Simulation summary

tetragonal ThPd2Si2 in I4/mmm, no. 139, (100) surface plane, 4.2 Å film
functional: DFT-LDA
density of states within about 0.2 eV of the Fermi energy: 0.611 states/eV per atom

B2 VFe, (110) surface plane, 12.0 Å film
functional: DFT (PBEsol)
density of states within about 0.2 eV of the Fermi energy: 1.137 states/eV per atom
spin polarization P close to the Fermi level: 43.23 %
largest local spin magnetic moment μ_spin: 0.864 μB

monoclinic TaSSe in P21/m, no. 11, atomically thin sheet, 2 layers
functional: PBE+D3(BJ)
density of states within about 0.2 eV of the Fermi energy: 0.488 states/eV per atom

tetragonal ZrCuSi2 in P4/nmm, no. 129
functional: AM05
density of states within about 0.2 eV of the Fermi energy: 0.417 states/eV per atom

tetragonal PdIn2 in I4/mmm, no. 139, (010) surface plane, 9.1 Å film
functional: DFT-LDA
remark: doubtful
density of states within about 0.2 eV of the Fermi energy: 0.482 states/eV per atom

PtSn4 in Ccce, (110) surface, 8.4 Å film
functional: r2SCAN meta-GGA
density of states within about 0.2 eV of the Fermi energy: 0.440 states/eV per atom

TaAl3, (100)-oriented film, about 8 Å thick, with Pd for the outermost Al
functional: PBEsol+SOC
density of states within about 0.2 eV of the Fermi energy: 0.833 states/eV per atom

IrCo in R-3m, (11-20) surface, 6.5 Å film
functional: DFT-LDA
remark: doubtful
density of states within about 0.2 eV of the Fermi energy: 1.571 states/eV per atom

cubic MnZn in Pm-3m, no. 221
functional: DFT (PBE)
remark: not the ground state
density of states within about 0.2 eV of the Fermi energy: 0.512 states/eV per atom
mean Fermi velocity ⟨v_F⟩: 3.104 10⁵ m/s
largest local spin magnetic moment μ_spin: 2.795 μB
expt.: Mn0.50Zn0.50 (alloy, β1, CsCl type, Pm-3m): ordered moment = 3.4 μB (for Mn, canted, total Mn moment, neutron diffraction)

B2 IrAl
functional: DFT (PBE)
remark: doubtful
density of states within about 0.2 eV of the Fermi energy: 0.240 states/eV per atom

cubic NaTl in Pm-3m, no. 221, (110) surface plane, 13.6 Å film
functional: vdW-DF2
density of states within about 0.2 eV of the Fermi energy: 0.610 states/eV per atom

hexagonal SiC in P63/mmc, no. 194
functional: DFT (PBE)
density of states within about 0.2 eV of the Fermi energy: 0.122 states/eV per atom

cubic ZrN, (001) surface plane, 9.1 Å film
functional: DFT (PBEsol)
density of states within about 0.2 eV of the Fermi energy: 0.424 states/eV per atom

tetragonal NiZn, (110) surface plane, 7.5 Å film
functional: DFT (PBE)
density of states within about 0.2 eV of the Fermi energy: 0.491 states/eV per atom

orthorhombic HfTiN2 in Pmmn, no. 59, (010) surface plane, 8.7 Å film
functional: r2SCAN+rVV10
density of states within about 0.2 eV of the Fermi energy: 0.417 states/eV per atom

cubic CeTe in Fm-3m, no. 225, (001) surface plane, 12.5 Å film
functional: DFT (PBEsol)
density of states within about 0.2 eV of the Fermi energy: 3.834 states/eV per atom
spin polarization P close to the Fermi level: 77.30 %
largest local spin magnetic moment μ_spin: 1.003 μB